Simulation summary

DFT-r2SCAN predicts that InAg₇ (No. 225) (remark: metallic, and in good metals electrons carry most of the heat) has an electronic thermal conductivity LσT at 300 K (Wiedemann–Franz) of 170 W/mK, a K/G of 3.35, a longitudinal sound velocity of 3.71 km s⁻¹, a transverse sound velocity of 1.71 km s⁻¹, a mean sound speed of 1.93 km s⁻¹, a characteristic Debye temperature Θ of 220 K and a κph,min of 0.58 W/mK.
DFT-r2SCAN predicts that V5Ge3C (P63/mcm) has an average Bader volume of V of 10.0 Å^3, an average Bader volume of Ge of 18.1 Å^3 and an average Bader volume of C of 10.2 Å^3.
DFT-r2SCAN gives Li3CuU2S6 (P-1) a magnetic moment of 0.33 μB per atom.
r2SCAN + spin-orbit coupling predicts that post-perovskite ZnNaF₃ has a r2SCAN-calculated gap including spin-orbit effects of 5.00 eV.